Within sX-LDA, a sheet of SbAsTe3 (Pnma) (3 layers) is found to have an ionization potential of 5.12 eV.
Within LDA, the (11-20) surface of CaCu2S2 (P-3m1) (7.7 Å film) is found to have an ionization potential of 4.27 eV.
Within r2SCAN+D3(BJ)-ATM, a nanosheet of In7GaSe8 (Cm) (1-layer-thick film) (remark: doubtful) is found to have an ionization potential of 6.17 eV.
Within rVV10, a nanosheet of CrSeI (Pmmn) (number of layers: 3) is found to have an ionization potential of 5.39 eV.
The (100) face of Rb2NiCl5 (I4mm) (thickness t = 7.0 Å) was studied in PBEsol, where its ionization potential equals 6.22 eV.
The (101) surface of La2Zr2O5Te2 (I4/mmm) (12.2 Å film) was studied in PBEsol, where its ionization potential equals 3.35 eV.
Within SCAN+rVV10, a nanosheet of MgSnSi2O6 (remark: doubtful) is found to have an ionization potential of 4.87 eV.
Within HSE06, the (001) face of SrSeO4 (Cmcm) (thickness t = 11.3 Å) is found to have an ionization potential of 8.47 eV.